Task: estimate the PBEsol on rescaled r2SCAN geometries result for a free-standing 0.64 nm thick (111) film of TaN [Fm-3m] (5 atomic layers, both faces Ta-terminated, 300 K, current along [10-1]) (remark: not checked against measurements).
Answer: ballistic conductance per width 6.25 G₀/nm, ballistic conductance per cross-sectional area 0.766 ×10¹⁵ S/m², ratio to the bulk's ballistic conductance per area 0.460 and ratio to the bulk's conductivity (at the same constant relaxation time) 0.203

Task: estimate the RPBE on rescaled r2SCAN geometries result for a freestanding 0.64-nm-thick (110)-oriented thin film of OsAl intermetallic [Pm$\bar{3}$m] (3 atomic layers, 300 K, current along [001]) (remark: not checked against measurements).
Answer: ballistic conductance per width (Fermi level shifted by -0.2 eV) 8.85 G₀/nm, ballistic conductance per width (Fermi level shifted by -0.1 eV) 8.62 G₀/nm, ballistic conductance per width (Fermi level shifted by +0.1 eV) 9.46 G₀/nm and ballistic conductance per width (Fermi level shifted by +0.2 eV) 8.00 G₀/nm

Q: What does PBEsol on rescaled r2SCAN geometries give for a freestanding 1.13-nm-thick (11$\bar{2}$0)-oriented thin film of molybdenum phosphide MoP [P$\bar{6}$m2] (7 atomic layers, with 5.6 Cl atoms/nm² adsorbed in an ordered layer on the top face, 300 K, current along [1-100]) (remark: not checked against measurements; functionals differ widely on its moments; the adsorbed atoms are so close that they probably repel and overlap)?
A: The ballistic conductance per width is 4.74 G₀/nm, the ballistic conductance per cross-sectional area is 0.326 ×10¹⁵ S/m², the ratio to the bulk's ballistic conductance per area is 0.527, the ratio to the bulk's conductivity (at the same constant relaxation time) is 0.178 and the share of the ballistic conductance in the better-conducting spin channel is 50 %.

Q: What does RPBE on rescaled r2SCAN geometries give for a freestanding 0.23-nm-thick (100)-oriented thin film of hafnium nitride HfN [Fm$\bar{3}$m] (1 atomic layer, 300 K, current along [001]) (remark: not checked against measurements; functionals differ widely on its moments)?
A: The ballistic conductance per width (Fermi level shifted by -0.2 eV) is 2.55 G₀/nm, the ballistic conductance per width (Fermi level shifted by -0.1 eV) is 2.90 G₀/nm, the ballistic conductance per width (Fermi level shifted by +0.1 eV) is 3.23 G₀/nm and the ballistic conductance per width (Fermi level shifted by +0.2 eV) is 3.44 G₀/nm.

Q: What does r2SCAN give for a freestanding 1.34-nm-thick (0001)-oriented thin film of Re [P6$_{3}$/mmc] (6 atomic layers, 300 K, current along [11-20]) (remark: not checked against measurements)?
A: The ballistic conductance per width is 19.9 G₀/nm, the ballistic conductance per cross-sectional area is 1.15 ×10¹⁵ S/m², the ratio to the bulk's ballistic conductance per area is 1.04 and the ratio to the bulk's conductivity (at the same constant relaxation time) is 1.13.

Q: What does r2SCAN give for a free-standing 1.43 nm thick (110) film of ScAl [Pm-3m] (6 atomic layers, 300 K, current along [1-10]) (remark: not checked against measurements)?
A: The ballistic conductance per width (Fermi level shifted by -0.2 eV) is 6.90 G₀/nm, the ballistic conductance per width (Fermi level shifted by -0.1 eV) is 6.57 G₀/nm, the ballistic conductance per width (Fermi level shifted by +0.1 eV) is 7.19 G₀/nm and the ballistic conductance per width (Fermi level shifted by +0.2 eV) is 7.89 G₀/nm.

Q: What does RPBE on rescaled PBEsol geometries give for a freestanding 0.68-nm-thick (111)-oriented thin film of Pt [Fm$\bar{3}$m] (3 atomic layers, with 7.5 Cl atoms/nm² adsorbed in an ordered layer on the top face, 300 K, current along [10-1]) (remark: not checked against measurements; the adsorbed atoms are so close that they probably repel and overlap)?
A: The ballistic conductance per width is 12.5 G₀/nm, the ballistic conductance per cross-sectional area is 1.40 ×10¹⁵ S/m², the ratio to the bulk's ballistic conductance per area is 0.696, the ratio to the bulk's conductivity (at the same constant relaxation time) is 0.554 and the ratio to the clean film's ballistic conductance (along the same crystal direction) is 0.773.

Q: What does r2SCAN give for a free-standing 2.84 nm thick (111) film of Al2Sc [Fd-3m] (25 atomic layers, both faces Al-terminated and cut 1.64 Å above the next Sc layer, 300 K, current along [10-1]) (remark: not checked against measurements)?
A: The ballistic conductance per width is 15.6 G₀/nm, the ballistic conductance per cross-sectional area is 0.427 ×10¹⁵ S/m², the ratio to the bulk's ballistic conductance per area is 0.784 and the ratio to the bulk's conductivity (at the same constant relaxation time) is 0.632.

Q: What does r2SCAN give for a free-standing 4.12 nm thick (001) film of NbAs [I41md] (28 atomic layers, unlike faces with the top one Nb-terminated, 300 K, current along the less conductive in-plane <100> axis) (remark: not checked against measurements; magnetic here, unlike the bulk, perhaps spuriously; very sensitive to the Fermi level)?
A: The ballistic conductance per width is 7.08 G₀/nm, the ballistic conductance per cross-sectional area is 0.133 ×10¹⁵ S/m², the ratio to the bulk's ballistic conductance per area is 2.64, the ratio to the bulk's conductivity (at the same constant relaxation time) is 2.14 and the share of the ballistic conductance in the majority spin channel is 50 %.

Task: estimate the r2SCAN result for a freestanding 0.73-nm-thick (001)-oriented thin film of hafnium silicide HfSi$_{2}$ [Cmcm] (4 atomic layers, 300 K, current along [100]) (remark: not checked against measurements).
Answer: ballistic conductance per width (Fermi level shifted by -0.2 eV) 4.73 G₀/nm, ballistic conductance per width (Fermi level shifted by -0.1 eV) 3.93 G₀/nm, ballistic conductance per width (Fermi level shifted by +0.1 eV) 3.59 G₀/nm and ballistic conductance per width (Fermi level shifted by +0.2 eV) 3.57 G₀/nm

Task: estimate the r2SCAN result for a free-standing 4.1 nm thick (001) film of TaAs [I41md] (28 atomic layers, unlike faces with the top one Ta-terminated, 300 K, current along the less conductive in-plane <100> axis) (remark: not checked against measurements; the relaxation wasn't fully converged; magnetic here, unlike the bulk, perhaps spuriously; its moments are unsure).
Answer: ballistic conductance per width 7.82 G₀/nm, ballistic conductance per cross-sectional area 0.148 ×10¹⁵ S/m², ratio to the bulk's ballistic conductance per area 3.62, ratio to the bulk's conductivity (at the same constant relaxation time) 2.76 and share of the ballistic conductance in the majority spin channel 45 %

Task: estimate the r2SCAN result for a freestanding 1.22-nm-thick (101)-oriented thin film of Al$_{3}$Zr intermetallic [I4/mmm] (D023 structure, 25 atomic layers, both faces Al-terminated and cut 0.49 Å above the next Al layer, 300 K, current along [010]) (remark: not checked against measurements).
Answer: ballistic conductance per width (Fermi level shifted by -0.2 eV) 6.92 G₀/nm, ballistic conductance per width (Fermi level shifted by -0.1 eV) 6.84 G₀/nm, ballistic conductance per width (Fermi level shifted by +0.1 eV) 5.21 G₀/nm and ballistic conductance per width (Fermi level shifted by +0.2 eV) 5.07 G₀/nm

Task: estimate the r2SCAN result for a freestanding 0.18-nm-thick (100)-oriented thin film of molybdenum silicide Mo$_{3}$Si [Pm$\bar{3}$n] (1 atomic layer, both faces Mo/Si-terminated, 300 K, current along the less conductive in-plane <100> axis) (remark: not checked against measurements; partly reconstructed from the ideal cut; magnetic here, unlike the bulk, perhaps spuriously; functionals differ widely on its moments; gapped, so only thermal carriers conduct and the value is very unsure).
Answer: ballistic conductance per width 0.0323 G₀/nm, ballistic conductance per cross-sectional area 0.0136 ×10¹⁵ S/m², ratio to the bulk's ballistic conductance per area 0.0165, ratio to the bulk's conductivity (at the same constant relaxation time) 0.0045 and share of the ballistic conductance in the better-conducting spin channel 52 %

Task: estimate the PBEsol on rescaled r2SCAN geometries result for a freestanding 0.8-nm-thick (110)-oriented thin film of titanium silicide TiSi$_{2}$ [Cmcm] (14 atomic layers, both faces Si-terminated and cut 0.40 Å above the next Si layer, 300 K, current along [001]) (remark: not checked against measurements).
Answer: ballistic conductance per width 4.74 G₀/nm, ballistic conductance per cross-sectional area 0.464 ×10¹⁵ S/m², ratio to the bulk's ballistic conductance per area 1.21 and ratio to the bulk's conductivity (at the same constant relaxation time) 0.717

Task: estimate the r2SCAN result for a free-standing 1.21 nm thick (010) film of PdSi [Pnma] (7 atomic layers, 300 K, current along [100]) (remark: not checked against measurements).
Answer: ballistic conductance per width (Fermi level shifted by -0.2 eV) 6.91 G₀/nm, ballistic conductance per width (Fermi level shifted by -0.1 eV) 8.25 G₀/nm, ballistic conductance per width (Fermi level shifted by +0.1 eV) 7.98 G₀/nm and ballistic conductance per width (Fermi level shifted by +0.2 eV) 7.92 G₀/nm

Task: estimate the RPBE on rescaled r2SCAN geometries result for a freestanding 1.83-nm-thick (101)-oriented thin film of Al$_{3}$Ti intermetallic [I4/mmm] (D022 structure, 21 atomic layers, both faces Al-terminated and cut 0.87 Å above the next Al layer, 300 K, current along [1-1-1]) (remark: not checked against measurements).
Answer: ballistic conductance per width 9.28 G₀/nm, ballistic conductance per cross-sectional area 0.387 ×10¹⁵ S/m², ratio to the bulk's ballistic conductance per area 0.770 and ratio to the bulk's conductivity (at the same constant relaxation time) 0.605

Task: estimate the PBEsol on rescaled r2SCAN geometries result for a freestanding 1.05-nm-thick (11$\bar{2}$0)-oriented thin film of Pd$_{2}$Al$_{3}$ intermetallic [P$\bar{3}$m1] (5 atomic layers, 300 K, current along [1-100]) (remark: not checked against measurements).
Answer: ballistic conductance per width (Fermi level shifted by -0.2 eV) 8.31 G₀/nm, ballistic conductance per width (Fermi level shifted by -0.1 eV) 7.65 G₀/nm, ballistic conductance per width (Fermi level shifted by +0.1 eV) 6.44 G₀/nm and ballistic conductance per width (Fermi level shifted by +0.2 eV) 6.23 G₀/nm

Task: estimate the PBEsol on rescaled r2SCAN geometries result for a freestanding 1.17-nm-thick (10$\bar{1}$0)-oriented thin film of Ru [P6$_{3}$/mmc] (10 atomic layers, both faces Ru-terminated and cut 0.78 Å above the next layer, with 8.7 H atoms/nm² adsorbed in an ordered layer on the top face, 300 K, current along [1-210]) (remark: not checked against measurements; functionals differ widely on its moments).
Answer: ballistic conductance per width (Fermi level shifted by -0.2 eV) 19.6 G₀/nm, ballistic conductance per width (Fermi level shifted by -0.1 eV) 19.9 G₀/nm, ballistic conductance per width (Fermi level shifted by +0.1 eV) 19.4 G₀/nm and ballistic conductance per width (Fermi level shifted by +0.2 eV) 19.5 G₀/nm

Q: What does RPBE on rescaled r2SCAN geometries give for a free-standing 1.9 nm thick (0001) film of VSi2 [P6222] (9 atomic layers, 300 K, current along [11-20]) (remark: not checked against measurements)?
A: The ballistic conductance per width is 7.92 G₀/nm, the ballistic conductance per cross-sectional area is 0.320 ×10¹⁵ S/m², the ratio to the bulk's ballistic conductance per area is 0.767, the ratio to the bulk's conductivity (at the same constant relaxation time) is 0.708 and the share of the ballistic conductance in the majority spin channel is 47 %.